{"compound": "CdZn2In2O6", "space_group": "R3m", "method": "r²SCANh", "calculated band gap [eV]": 1.77}
{"compound": "alpha-IrV", "system": "-1.5% [100] uniaxial strain, lateral dimensions fixed", "method": "SG4", "remark": "without LO-TO splitting", "highest zone-center phonon frequency [cm-1]": 358}